Calculated properties

At the rev-vdW-DF2 level, the Rh(CF₃C(O)CC(CF₃)O) adsorbate on the Rh(100) slab (remark: a bond is so stretched that an adsorbate may be little more than its pieces; a ligand is bound by another atom than usual) shows a shortest bond from adsorbate Rh to surface Rh of 2.46 Å, a shortest bond from adsorbate O to surface Rh of 2.07 Å, a shortest bond from adsorbate C to surface Rh of 2.00 Å, a O-C bond length within the adsorbate of 1.35 Å, a longest C-C bond length within the adsorbate of 1.53 Å and a longest C-F bond length within the adsorbate of 1.39 Å.